DFT results

orthorhombic C14H22N2Sn [Cmcm, no. 63] by r²SCAN+rVV10 => electron effective mass 1.20 m₀
tetragonal Rb2CdSnO4 [I-4, no. 82] by DFT-r2SCAN => electron effective mass 0.38 m₀
monoclinic Rb2AgHg2Cl8 [C2/m, no. 12] by r²SCAN+rVV10 => electron effective mass 4.70 m₀
triclinic C17H13ClN4O [P-1, no. 2] by r²SCAN+rVV10 => electron effective mass 6.80 m₀
triclinic C19H18OS [P-1, no. 2] by r²SCAN+rVV10 => electron effective mass 4.50 m₀
monoclinic C2H8NBr [P21/m, no. 11] by r²SCAN+rVV10 => electron effective mass 0.78 m₀
tetragonal KNaTa2O6 [P4/mmm, no. 123] by DFT-r2SCAN => electron effective mass 0.46 m₀
LiMnScF6 [P-31c] by r²SCAN+U => electron effective mass 14.00 m₀
triclinic (NH4)2(N2H6)(SO4)2 [P-1, no. 2] by r²SCAN+rVV10 => electron effective mass 0.58 m₀
K2MnU3O12 [R-3m] by r²SCAN+U => electron effective mass 5.90 m₀
CsNaTcCl6 [P-31c] by r²SCAN+rVV10 => electron effective mass 17.00 m₀
monoclinic Mg4MnS5 [C2/m, no. 12] by DFT-r2SCAN => electron effective mass 3.70 m₀
KLa2NbO6 [C2/m] by DFT-r2SCAN => electron effective mass 2.80 m₀
monoclinic Sr3EuZr4O12 [Pm, no. 6] by DFT-r2SCAN => electron effective mass 0.83 m₀
monoclinic C7H7IO2 [P21, no. 4] by r²SCAN+rVV10 => electron effective mass 4.70 m₀
6-MnP4 [P-1] by DFT-r2SCAN => electron effective mass 2.60 m₀